La₆SbBi₅ (C2/m, monoclinic) was studied in r2SCAN, where its shortest distance from Sb to its first shell of neighbours equals 3.297 Å and its longest distance from Sb to its first shell of neighbours equals 3.297 Å. Ca₂MnSbO₆ (C2/m, monoclinic) was studied in HSE06 (remark: not the ground state), where its shortest distance from Sb to its first shell of neighbours equals 1.939 Å and its longest distance from Sb to its first shell of neighbours equals 1.994 Å. C8H7SbTe2 (P21) was studied in r²SCAN+D3(BJ), where its shortest distance from Sb to its first shell of neighbours equals 1.775 Å and its longest distance from Sb to its first shell of neighbours equals 1.775 Å. Within r2SCAN, NaSbS₂ (C2/m, monoclinic) is found to have a shortest distance from Sb to its first shell of neighbours of 2.427 Å and a longest distance from Sb to its first shell of neighbours of 2.879 Å.